Q: What does DFT-LDA give for the V-Cu-Zn compound VCuZn2 (P4/mmm, no. 123) (remark: not the ground state; doubtful: it includes the strain energy of another functional's geometry)?
A: The formation energy is 0.06 eV per atom.

Task: estimate the PET-OMat-S (machine-learned potential) result for ordered In0.4Ga0.6As (Cm, no. 8).
Answer: formation energy -0.28 eV per atom

Task: estimate the PET-OMat-S (machine-learned potential) result for the Sc-W-Mn compound Sc4WMn5 (P4/mmm, no. 123).
Answer: formation energy 0.04 eV per atom

Q: What does PET-OMat-S (machine-learned potential) give for the Ti-Ru-Rh-Al compound TiRuRhAl (F-43m, no. 216)?
A: The formation energy is -0.95 eV per atom.

Q: What does r²SCAN-L give for the Nb-Rh compound NbRh2 (Fd-3m, no. 227)?
A: The formation energy is -0.16 eV per atom.

Q: What does LDA+SOC give for AlB2NSb2 (P3m1, no. 156) (remark: doubtful: it includes the strain energy of another functional's geometry)?
A: The formation energy is -0.03 eV per atom.

Q: What does AM05 give for La4Zn2Ga (R-3m) (remark: doubtful: it includes the strain energy of another functional's geometry)?
A: The formation energy is -0.23 eV per atom.

Task: estimate the HSE06+D3(BJ) result for C12H32N2O9 (C2).
Answer: formation energy -0.46 eV per atom

Task: estimate the DFT (r2SCAN) result for Hf2N (I41/amd).
Answer: formation energy -1.39 eV per atom

Q: What does r²SCAN+rVV10 give for ordered ZrIrGa0.5Al0.5 (P-6m2, no. 187) (remark: doubtful: it includes the strain energy of another functional's geometry)?
A: The formation energy is -0.87 eV per atom.

Q: What does DFT (r2SCAN) give for ordered Ga0.625Al0.375Sb0.75As0.25 (Cm, no. 8)?
A: The formation energy is -0.30 eV per atom.

Task: estimate the DFT (PBEsol) result for the Ca-Pd-Sn compound CaPdSn (P21/c, no. 14).
Answer: formation energy -0.75 eV per atom

Task: estimate the hybrid DFT (HSE06) result for Ag2HgSnSe3Te (Cm, no. 8).
Answer: formation energy -0.31 eV per atom

Q: What does PET-OMat-S (machine-learned potential) give for the magnesium scandium nitride Mg2ScN (R-3m, no. 166)?
A: The formation energy is -0.32 eV per atom.

Task: estimate the DFT (PBEsol) result for the lead cadmium telluride PbCd2Te3 (P3m1, no. 156).
Answer: formation energy -0.27 eV per atom

Task: estimate the r²SCAN+rVV10 result for the Ti-Mo-Al compound Ti5Mo4Al (P4/mmm, no. 123).
Answer: formation energy -0.15 eV per atom

Q: What does rev-vdW-DF2 give for Pb2BiNbO6 (R3)?
A: The formation energy is -1.86 eV per atom.

Task: estimate the DFT (r2SCAN) result for the Ir-Co-Ni compound IrCo5Ni (Cmcm, no. 63) (remark: doubtful).
Answer: formation energy 0.00 eV per atom

Q: What does BEEF-vdW give for the terbium platinum phosphide TbPtP (F-43m, no. 216)?
A: The formation energy is -0.95 eV per atom.

Task: estimate the rev-vdW-DF2 result for H3Se2 (P1, no. 1).
Answer: formation energy 0.07 eV per atom

Task: estimate the rev-vdW-DF2 result for the tantalum tin selenide Ta2SnSe4 (Imm2, no. 44) (remark: doubtful: it includes the strain energy of another functional's geometry).
Answer: formation energy -0.68 eV per atom

Q: What does MACE-MPA-0 (machine-learned potential) give for Hf3SSe3Te2 (Cm, no. 8) (remark: doubtful: it includes the strain energy of another functional's geometry)?
A: The formation energy is -1.21 eV per atom.

Task: estimate the PET-OMat-S (machine-learned potential) result for ordered LaNiSn0.5Si0.5P (P4mm, no. 99).
Answer: formation energy -0.88 eV per atom

Task: estimate the DFT (PBEsol) result for the Zr-Tl compound ZrTl6 (Fm-3m, no. 225).
Answer: formation energy 0.06 eV per atom